Simulation summary

Within r²SCAN, the (0001) surface of aluminum diboride (AlB2) [P6/mmm, no. 191] (remark: on (0001), nearest to Al) is found to have a barrier to splitting gaseous H2 in r2SCAN of 0.306 eV and a transition-state energy for splitting H2 in r2SCAN of 0.31 eV.
a Zr9O2N4(11-23) slab [P-3c1, no. 165] was studied in r²SCAN (remark: on (11−23), with the saddle 0.39 eV below the gas), where its barrier to splitting gaseous H2 in r2SCAN equals 0 eV.
The (0001) surface of Ba-Cu-Zn compound Ba2CuZn [P6_3/mmc, no. 194] was studied in r²SCAN (remark: on (0001), nearest to Ba), where its barrier to splitting gaseous H2 in r2SCAN equals 0.091 eV and its transition-state energy for splitting H2 in r2SCAN equals 0.09 eV.
an ilmenite-type magnesium metatitanate(01-12) slab was studied in r²SCAN (remark: on (01−12), next to Mg and O), where its barrier to splitting gaseous H2 in r2SCAN equals 0.503 eV, its barrier to splitting adsorbed H2 in r2SCAN equals 0.65 eV, its transition-state energy for splitting H2 in r2SCAN equals 0.50 eV and its energy of H2's fragments side by side in r2SCAN equals 0.50 eV.
Within r²SCAN, the (001) surface of Cu2GeTe2S [Cc] (remark: on the Cu2Ge side of (001), next to Cu and Ge) is found to have a barrier to splitting gaseous H2 in r2SCAN of 1.227 eV, a transition-state energy for splitting H2 in r2SCAN of 1.23 eV and an energy of H2's fragments side by side in r2SCAN of 0.93 eV.
Within r²SCAN, the (001) surface of gold indium telluride AuInTe2 [I-42m, no. 121] (remark: on (001), next to Au) is found to have a barrier to splitting gaseous H2 in r2SCAN of 1.032 eV, an energy of H2's fragments side by side in r2SCAN of 0.83 eV and a transition-state energy for splitting H2 in r2SCAN of 1.03 eV.
The (0001) surface of rhombohedral Al4C3 [R-3m] was studied in r²SCAN (remark: on (0001), next to Al and C), where its barrier to splitting gaseous H2 in r2SCAN equals 0.794 eV, its energy of H2's fragments side by side in r2SCAN equals 0.30 eV and its transition-state energy for splitting H2 in r2SCAN equals 0.79 eV.
a corundum-type indium(III) sulfide(01-12) slab was studied in r²SCAN (remark: on (01−12), next to In and S), where its barrier to splitting gaseous H2 in r2SCAN equals 0.74 eV, its barrier to splitting adsorbed H2 in r2SCAN equals 0.80 eV and its transition-state energy for splitting H2 in r2SCAN equals 0.74 eV.